Computed values

According to one-shot HSE06 on r2SCAN+rVV10 orbitals and geometries, a free-standing α-Al2O3(0001) slab (corundum, R-3c) with 8 cation layers (Miller indices referred to a 4.8 × 4.8 × 13.0 Å cell, 1 H2O adsorbed per 20 Å² surface cell on each side) (remark: the same calculation in r2SCAN+rVV10 missed its lab check) has a surface energy γ (mean of both faces, relative to the crystal and free H2O at 0 K) of 0.51 J m-2 and an integral adsorption energy per H2O, starting from the uncovered film (negative for exothermic uptake) of -1.507 eV.
According to RPBE//r2SCAN+rVV10, the etch step (*Si)(*SiH)2SiCl + H2O(g) → (*Si)(*SiH)SiCl(OH) + *SiH2 (H2O breaking the Si-Si chain bond) on H-terminated Si(110) (one H per surface Si atom) (periodic slab with a lateral area of 1.25 nm²) (remark: not checked against measurements) has an initial-state adsorption energy Ead (negative for binding) of 0.00 eV and a product energy minus the sum of the isolated reactant energies of 1.20 eV.
At the scalar-relativistic CCSD(T) level, the K–Ir pair (neutral atoms, isolated) (state: lowest found, energy reference: free atoms) (remark: not checked against measurements) shows an energy relative to the separated atoms at R = 0.9 Å of 227.8 eV.
According to DFT-r2SCAN, interstitial cobalt (Co_i) diffusion in wurtzite GaN in No. 186 (path: the lowest for long-range travel within one plane, charge +2) (remark: the supercell may bias an open shell's anisotropy; not checked against measurements) has a ∂Em/∂ε_biax in the (001) plane, tensile strain positive of -10 meV/%, a lowest (signed) strain coefficient of the migration energy among orientations, under uniaxial tension along [100] of -25 meV/% and a largest (most positive) strain coefficient of the migration energy among orientations, under uniaxial tension along [100] of 40 meV/%.
At the LAK on r2SCAN geometries level, a Ga atom (neighbours O at 1.93, 1.94, 1.97, 1.97 and 1.98 Å; nearest metal Ga at 2.84 Å; 2.22 Å from the defect) at interstitial H (charge 0; as unbonded H; nearest metals Ga at 2.2 Å, Ga at 2.9 Å, Ga at 3.0 Å, Ga at 3.1 Å and Ga at 3.1 Å) in a-In-Ga-O (cation ratio In:Ga = 1:5) (remark: a learned potential made the glass; the isotropic part lacks core polarization; this form is never the stable one in HSE06) shows an isotropic average Tr(A)/3 of the ⁶⁹Ga hyperfine tensor of -117 MHz, a gallium-69 principal hyperfine value of least magnitude of -100 MHz, a ⁶⁹Ga HFC tensor principal value of intermediate magnitude of -125 MHz and a largest-magnitude principal value of the ⁶⁹Ga hyperfine tensor of -126 MHz.
At the r2SCAN+rVV10 level, a C atom (bonded to 3 H and C; one of 2 alike) of intact adsorbed AlMe2(OiPr) on dried amorphous SiO2 substrate with exposed, strained silicon sites and 1.4 × 10¹⁴ free OH groups per cm² (θ = 0.69 nm⁻²) (remark: one small patch, and a learned potential made the glass; the surface is metastable, as it has a lower form; at best metastable, as a reacted form is lower) shows a r(C-H) of 1.09 Å, an interatomic distance between bonded C atoms of 1.51 Å and a z coordinate relative to the highest non-hydrogen atom of the slab without adsorbate of 1.7 Å.
According to harmonic transition-state theory on rev-vdW-DF2, *CH3CH → *CH3C + *H on the Ni/Si-terminated NiSi(111) facet (remark: this method missed its lab check on barriers) has a log10 of the forward rate coefficient in s⁻¹ at 200 °C of 2.7, a log10 of the forward rate coefficient in s⁻¹ at 300 °C of 4.6, a log10 of the forward rate coefficient in s⁻¹ at 400 °C of 5.9 and a log10(k_rev/s⁻¹) at 300 °C, per site at unit coverages of 3.8.
At the rev-vdW-DF2//PBE0-D3(BJ) level, the gas-phase reaction Ir(hfac)(CO)2 → Ir(CF3)(CO)2 + CF3C(O)CHCO (hfac: hexafluoroacetylacetonate) (remark: the same calculation in ωB97M-V missed its lab check on main-group barriers; the saddle lies below the separated products; a bond opens before this saddle, over an unknown barrier) shows an activation enthalpy ΔH‡ at 298 K, one step of 220.6 kJ/mol.
According to PBE0-D3(BJ)//ωB97X-D3(BJ), the gas-phase dissociative ionization e⁻ + Mo(NtBu)Cl2 → Mo(NtBu)Cl⁺ + Cl + 2 e⁻ (remark: not checked against measurements) has a thermochemical onset at 0 K of 11.51 eV.
At the LAK + Boltzmann transport with a constant mean free path level, B3 C1 Nb3 in No. 63 (r²SCAN geometry, c < a < b setting) (remark: not checked against measurements) shows a Δρ⊥/ρ0 (orbital, averaged over three axes, Bλ = 100 T·nm) of 4.3 %, a Δρ⊥/ρ0 (orbital, averaged over three axes, Bλ = 1000 T·nm) of 95 %, an orbital LMR at B × MFP = 100 T nm (mean of three axes) of 2.1 % and an orbital LMR at B × MFP = 1000 T nm (mean of three axes) of 24 %.
At the HISS level, oxygen interstitial in low-density a-InGaZnO4 with a density of 5.24 g cm⁻³ (site with a peroxide configuration at q = 0, O–Ga = 1.86 Å and O–In = 2.18 Å on one O, O–Zn = 2.02 Å and O–In = 2.18 Å on the other) (remark: a learned potential made the glass; not checked against measurements, and a related check on crystals missed; a single hole may be bound too weakly; one site in one model) shows an effective electron–electron correlation energy U of -0.73 eV.
According to r2SCAN+rVV10, bulk NiAs-type MoN (free of mechanical stress) (remark: not checked against measurements) has a lattice constant a of 2.852 Å and a lattice constant c of 5.681 Å.